Formula	Space group	Case	Functional	Remark	Surface energy relative to the bulk and H2 molecules [J/m²]
ordered Si0.5Ge0.5	C2/c	(001) face, H-capped slab of thickness 13.9 Å	PBEsol	-	0.536
diamond cubic Si	-	(311) face, H-capped slab of thickness 9.8 Å	PBEsol	-	0.348
diamond-cubic Ge	Fd-3m	(110) face, H-capped slab of thickness 4.0 Å	PET-OMat-S (machine-learned potential)	-	0.239
hexagonal diamond (C)	-	(10-10) face, H-capped slab of thickness 10.8 Å	PBEsol	-	-0.645
β-SiC	-	(110) face, H-capped slab of thickness 10.8 Å	PET-MAD-S 1.6+D3(BJ) (machine-learned potential)	-	0.272
ordered Sn0.5Ge0.5	F-43m	(110) face, H-capped slab of thickness 4.4 Å	PBE	-	0.397
SnSi2Ge3	P3m1	(11-20) face, H-capped slab of thickness 6.2 Å	LDA	doubtful: it includes the strain energy of another functional's geometry	0.091
GeSi5	Imm2	(010) face, H-capped slab of thickness 17.4 Å	PBE	-	0.094